Computed values

formula	symmetry	case	theory	remark	result
pristine W(110)	-	benzotriazole adsorbed, 1.13 nm² supercell	transition-state theory on r2SCAN+rVV10	-	Arrhenius activation energy for molecular desorption (250 °C) 4.35 eV; log10(ν<sub>des</sub> / s⁻¹) for desorption of the intact molecule at 250 °C 19.8; log10 k<sub>des</sub> (k<sub>des</sub> in s⁻¹) for desorption of the intact molecule at 150 °C -32.0; log10 k<sub>des</sub> (k<sub>des</sub> in s⁻¹) for desorption of the intact molecule at 250 °C -22.1; log10 k<sub>des</sub> (k<sub>des</sub> in s⁻¹) for desorption of the intact molecule at 350 °C -15.4; log10 k<sub>des</sub> (k<sub>des</sub> in s⁻¹) for desorption of the intact molecule at 450 °C -10.6
CH<sub>3</sub>C(C)(CH<sub>2</sub>)NH<sub>2</sub>* → CH<sub>3</sub>C(CH<sub>2</sub>)NH<sub>2</sub>* + C* on Co(0001)	-	-	rev-vdW-DF2	-	d<sub>TS</sub>(C–C) of the breaking bond 2.01 Å; rigid-slab imaginary frequency at the first-order saddle point, given as a positive number 184 cm-1; Bader charge on the adsorbate in the transition state (net) -0.80 e; zero-point energy correction to the forward activation energy -0.05 eV
the gas-phase silylation SiH3N(CH3)2 + SiH2Cl2 → SiH3SiHCl2 + HN(CH3)2	-	-	transition-state theory with Eckart tunneling on PW6B95-D3(BJ)//ωB97X-D3(BJ)	not checked against measurements	decadic logarithm of the reaction rate constant in cm³ per molecule per second at 100 °C in the high-pressure limit -33.8; decadic logarithm of the reaction rate constant in cm³ per molecule per second at 200 °C in the high-pressure limit -29.8; decadic logarithm of the reaction rate constant in cm³ per molecule per second at 300 °C in the high-pressure limit -27.2; decadic logarithm of the reaction rate constant in cm³ per molecule per second at 400 °C in the high-pressure limit -25.4
gaseous SiCpH2	-	name: (cyclopentadienyl)dihydridosilicon	ωB97M-V without VV10//ωB97X-D3(BJ)	-	μ 0.45 D
YCoGe2	Cmcm	r2SCAN structure, axes c < a < b	PBEsol	-	specific Sharvin conductance, (001) plane 0.701 ×10¹⁵ S/m²; specific Sharvin conductance, (100) plane 0.603 ×10¹⁵ S/m²; specific Sharvin conductance, (010) plane 0.314 ×10¹⁵ S/m²; specific Sharvin conductance, (110) plane 0.592 ×10¹⁵ S/m²; specific Sharvin conductance, (101) plane 0.667 ×10¹⁵ S/m²; specific Sharvin conductance, (011) plane 0.687 ×10¹⁵ S/m²
amorphous Si3N4 with 4.3 NH2 and 4.3 NH per nm²	-	reaction N-H* + Hf(NMe2)4 → N-Hf(NMe2)3* + HNMe2 (Hf(NMe2)4 = tetrakis(dimethylamido)hafnium) at a full inhibitor layer of dichlorodimethylsilane (bound by SiMe2Cl2 + H* → SiC2H6Cl* + HCl; 2.6 per nm²), 1.16 nm² cell, gas at 10 Pa	transition-state theory on optB88-vdW//r2SCAN+rVV10	not checked against measurements; its edge-sharing tetrahedra may be unusually reactive; one patch of a glass that a learned potential made; the slab has a lower form; with estimated vibrations	log₁₀ of the net reaction rate per surface site (s⁻¹) at 150 °C, side reactions ignored -17.6; log₁₀ of the net reaction rate per surface site (s⁻¹) at 250 °C, side reactions ignored -15.4; log₁₀ of the net reaction rate per surface site (s⁻¹) at 350 °C, side reactions ignored -13.9
a-InGaZnO<sub>4</sub> (cooling rate 270 K/ps)	-	O atom (bonded to 1 In, 1 Ga and 2 Zn; 3.23 Å from the defect) at an O vacancy holding two H (charge +2; as one H on metal and a hydroxyl; the missing O was bonded to 1 In, 1 Ga and 2 Zn; nearest metals Ga at 1.8 Å, Zn at 2.1 Å, In at 2.3 Å, Zn at 2.5 Å and Zn at 3.3 Å)	r2SCAN	not checked against measurements; a learned potential made the glass; without the cell's charged background, about 0.2 eV higher per unit of positive charge; with the core hole its sign may differ	initial-state ΔBE(O 1s) vs. the O mean in the defect-free film 0.06 eV; O 1s BE shift (initial state only, same atom, defective minus pristine) 0.18 eV
Si-Si scission by H2O(l) (Si model cluster: Si(OH)<sub>3</sub>-SiH<sub>3</sub>)	-	neat H₂O, associative path, 4 added explicit H₂O	ωB97M-V/SMD//B3LYP-D4	this method missed its lab check	gas-phase electronic contribution to the activation free energy at 25 °C 38.1 kJ mol⁻¹; continuum solvation contribution to the Gibbs energy of activation at 25 °C -1.0 kJ mol⁻¹; zero-point component ΔE<sub>ZPE</sub> of the Gibbs activation energy at 25 °C 6.2 kJ mol⁻¹; thermal enthalpy correction to ΔG‡ (excluding ZPE) at 25 °C -3.4 kJ mol⁻¹; entropy term (-TΔS) of the free energy barrier at 25 °C 52.9 kJ mol⁻¹
SiCl(CH<sub>3</sub>)<sub>3</sub>* → Si(CH<sub>3</sub>)<sub>3</sub>* + Cl* on Ru(0001)	-	-	RPBE//rev-vdW-DF2	the reactant is unbound in this method, so this means little	energy barrier for the surface reaction from the adsorbed initial state 0.87 eV
H interstitial defect in amorphous Ga<sub>2</sub>O<sub>3</sub>	-	charge state -1, H forms a hydroxyl on an O with two Ga neighbours (1.85, 1.94 Å), nearest other O 2.38 Å from H	r2SCAN	a learned potential made the glass; this method's wavenumbers just missed their lab check	harmonic O–H bond-stretching wavenumber 3693 cm-1; O–H distance 0.969 Å; Bader charge of H 0.61 e
the reaction CHCHCHC* → CHCHC* + CH* on Al-terminated θ-CuAl2(001)	-	-	r2SCAN+rVV10//rev-vdW-DF2	not checked against measurements	reaction energy with each species adsorbed separately -0.17 eV
sinoite (Si<sub>2</sub>N<sub>2</sub>O)	-	F<sub>O</sub>–V<sub>Si</sub> complex, charge -3, atom: F with 1 Si at 1.58 Å, part of the defect	r2SCAN	-	ground-state q<sub>Bader</sub>(F) -0.85 e